Computed values

With LDA, we obtain for lithium cadmium gallium sulfide (LiCd2GaS4) (I-42m) a C13 of 49.56 GPa, a C33 of 71.53 GPa, a C44 of 29.64 GPa, a Poisson's ratio (Hill) of 0.343, a longitudinal sound velocity vl (polycrystalline) of 4.465 km/s and a vt (polycrystal) of 2.182 km/s.
With PBEsol, we obtain for BaLa2Au (P4mm) a C13 of 18.12 GPa, a C33 of 37.79 GPa, a C44 of 16.43 GPa, an intraband plasma frequency ωp (isotropic average) of 3.425 eV, an in-plane Drude plasma frequency of 3.502 eV and a Drude plasma energy ħω_p along the c axis of 3.264 eV.
With PBEsol, we obtain for SbAuNiSn (P3m1) a C13 of 76.70 GPa, a C33 of 183.8 GPa, a C44 of 40.06 GPa, an intraband plasma frequency ωp (isotropic average) of 5.988 eV, an in-plane Drude plasma frequency of 6.514 eV and a Drude plasma energy ħω_p along the c axis of 4.766 eV.
Calculations on cesium lithium zinc telluride (CsLiZnTe2) (P3m1) with PBEsol yield a C13 of 13.59 GPa, a C33 of 52.93 GPa, a C44 of 15.91 GPa, a Poisson's ratio (Hill) of 0.261, a longitudinal sound velocity vl (polycrystalline) of 3.028 km/s and a vt (polycrystal) of 1.722 km/s.